| formula | space group | theory | shear modulus of elasticity [GPa] | E [GPa] | Poisson's ratio σ | mass density [g cm⁻³] | bulk modulus of elasticity [GPa] | elastic anisotropy index Aᵁ |
|---|---|---|---|---|---|---|---|---|
| Cr3RbO8 | C2/m, monoclinic | r2SCAN+U | 20.4 | 50.4 | 0.24 | 3.28 | 24.8 | 1.7 |
| Ir2Ti3Ge3 | P-62m, hexagonal | r2SCAN | 86.5 | 221 | 0.28 | 9.76 | 164 | 0.04 |
| Ba4N2F | R-3m, rhombohedral | r2SCAN+rVV10 | 7.2 | 19.9 | 0.39 | 5.12 | 29.6 | 30 |
| LaCaGe | P-62m, hexagonal | r2SCAN | 31.7 | 78.0 | 0.23 | 4.79 | 48.3 | 0.07 |